[SevenNet-0 (machine-learned potential)] PdNiGeSi (Pmn21), Ga substituting for Ge, 1 in 8 (remark: doubtful: it relaxed to a cell whose proportions differ from the given one's by over 8%): ΔE_sub = -0.24 eV
[GGA-PBEsol] Ga2Al3 (C2/m, #12), point defect Zn_Ga, 1 in every 12 substituted (remark: doubtful: it includes the strain energy of another functional's geometry): ΔE_sub = 0.13 eV
[GGA-PBE] KBa2AsBr2 (Amm2, #38), point defect Lu_Ba, 1 in every 8 substituted: ΔE_sub = 1.42 eV
[MACE-MPA-0 (machine-learned potential)] Cd2HgS2Te (P3m1, #156), point defect P_S (next to 3 Cd and 1 Hg), 1 in every 8 substituted: ΔE_sub = 1.08 eV
[PET-OMat-S (machine-learned potential)] In6Ga2PAs7 (Pm, #6), point defect Te_As (site 2 of 7), 1 in every 14 substituted: ΔE_sub = -0.04 eV
[DFT-LDA] BaZrAg2Sb4 (P4mm, #99), point defect Hf_Zr, 1 in every 4 substituted (remark: doubtful): ΔE_sub = 0.60 eV
[PET-OMat-S (machine-learned potential)] B2 LaZn, point defect Al_Zn, 1 in every 16 substituted: ΔE_sub = -0.04 eV
[GGA-PBEsol] Ga2PAs (R3m, #160), point defect Sn_As (site 2 of 2), 1 in every 8 substituted: ΔE_sub = 1.58 eV
[MACE-MPA-0 (machine-learned potential)] CoNi3Si8 (Pm-3m, #221), point defect Mn_Ni, 1 in every 6 substituted: ΔE_sub = 0.36 eV
[GGA-PBEsol] Mg2Zn4S3Te3 (Cm, #8), point defect In_Zn (next to 1 S and 3 Te), 1 in every 12 substituted: ΔE_sub = 1.43 eV
[GGA-PBEsol] rutile-type OsO2, point defect N_O, 1 in every 16 substituted: ΔE_sub = 1.88 eV
[PET-OMat-S (machine-learned potential)] TiTaSi4 (F222, #22), vanadium incorporated on the Ti sublattice, 1 in every 6 substituted: ΔE_sub = 0.37 eV